According to DFT-r2SCAN, O trapped at a vacancy of V in V2N (P-31m) (O next to 5 V and 2 N) has an O Bader charge of -1.25 e and an O Bader volume of 9.1 Å³.
According to r²SCAN+rVV10, the band of the bend of CH bonded to two C and Ru (mixed with the C-C stretch of CH bonded to two C and Ru; the 4th highest in wavenumber of 8 such; 2 modes per cell) at the reacting site after the step Ru(chd)(CO)3 → Ru(chd)(CO)2* + CO (chd = 1,3-cyclohexadiene) on SiO₂(101) (α-cristobalite, 4.9 single silanols/nm²) (1.6 nm² cell) (remark: such values missed their lab check in r2SCAN+rVV10; the product may have lower forms) has an intensity-weighted average harmonic wavenumber of 1100 cm-1 and a harmonic band position after H → D exchange of 818 cm-1.
According to HSE06 on r²SCAN geometries, an O atom (bonded to 2 Ga and 1 Zn; 1.60 Å from the defect) at interstitial H (charge +1; as a hydroxyl; nearest metals Ga at 2.4 Å, Ga at 2.5 Å, Ga at 2.5 Å, Zn at 3.0 Å and Ga at 3.1 Å) in non-crystalline Ga-Zn oxide of metal composition Ga:Zn = 5:1 (remark: such values missed their lab check; a learned potential made the glass) has a ¹⁷O NMR quadrupolar coupling parameter C_Q of 2.67 MHz.
At the DFT-HSE06 level, a Mg-for-Sc substitution adjacent to a Mg-for-Sc substitution in C-type scandium oxide (in its lowest form at each charge) (remark: the pair may not be bound; not checked against measurements) shows a thermodynamic transition level ε(0/-2) relative to the valence band maximum at a hydrostatic volumetric strain of -1.5% of 1.383 eV, a thermodynamic transition level ε(0/-2) relative to the valence band maximum at a hydrostatic volumetric strain of +1.5% of 1.358 eV, an Ev-referenced 0/-2 charge-state transition energy at -2% biaxial strain in the (001) plane, most favourable orientation of 1.428 eV, an Ev-referenced 0/-2 charge-state transition energy at +2% biaxial strain in the (001) plane, most favourable orientation of 1.318 eV, a (0/-2) charge transition level above the VBM at -1% strain under uniaxial stress along [110], most favorable defect orientation of 1.399 eV and a (0/-2) charge transition level above the VBM at +1% strain under uniaxial stress along [110], most favorable defect orientation of 1.360 eV.
At the DD-r²SCAN level, Te at a substitutional site adjacent to C in an interstitial position in silicon (Si) (net spin 1 μB at charge +1 and 0 μB at charge 0) (remark: such values missed their lab check) shows a reorganization energy in charge state +1, from the optimized geometry of charge state 0 of 0.10 eV, a Huang–Rhys factor S for relaxation in charge state +1 from the geometry of charge state 0 of 3.6, an effective phonon energy ħΩ in charge state +1, along the +1/0 configuration coordinate of 27 meV, a reorganization energy in charge state 0, from the optimized geometry of charge state +1 of 0.09 eV, a Huang–Rhys factor S for relaxation in charge state 0 from the geometry of charge state +1 of 3.5 and an effective phonon energy ħΩ in charge state 0, along the +1/0 configuration coordinate of 27 meV.
At the PBEsol on HSE06 geometries level, a Ca-for-Hf substitution adjacent to Cu in an interstitial position in monoclinic hafnium oxide (No. 14) (charge 0, spin 1/2, about C1 symmetry, nucleus: Cu with 4 O at 1.90 to 1.94 Å, 1 Ca at 2.52 Å and 1 Hf at 2.58 Å, part of the defect and with the most spin) (remark: not checked against measurements) shows a copper-63 quadrupolar coupling constant of 8.10 MHz.
At the r²SCAN+rVV10 level, the removal of one surface atom as GaCl3(g) on initially bare GaAs(110), after adsorbing 8.9 HCl per nm² (1.35 nm² cell) (remark: not checked against measurements; a rebuilt layer, which a real surface needn't reach; an upper bound) shows a removal energy of the most easily removed site found, with surface species providing any ligands of 0.99 eV.
At the rev-vdW-DF2 level, an ordered monolayer of the amine C8H19N (R-NH2 → RNH2*, R = octyl) on clean niobium (110) surface (remark: this kind of calculation missed its lab check) shows a most stable coverage by energy per molecule (among 3.72, 4.34 and 5.21) of 3.72 molecules/nm².